DFT results

Ni3Ge(010) (Pmmn), without spin polarization by r2SCAN => surface formation energy 1.72 J/m2
LuScTe2 (P-3m1), (20-21) surface by r2SCAN+rVV10 => surface formation energy 0.91 J/m2
Cs4Te3SeS2(-211) (P1) by r2SCAN+rVV10 => surface formation energy 0.30 J/m2
Sn3P4 (P-43m), (111) surface by r2SCAN (remark: may be polar) => surface formation energy 0.63 J/m2
Zn2Ge3O8 (P4332), (100) surface by r2SCAN => surface formation energy 1.16 J/m2
OsSiS(110) (Pmn2_1) by r2SCAN => surface formation energy 1.41 J/m2
2H-WTe2(0001) (P6_3/mmc) by r2SCAN+rVV10 => surface formation energy 0.20 J/m2
Y3Ni3InSb2(001) (Imm2), without spin polarization by r2SCAN => surface formation energy 1.15 J/m2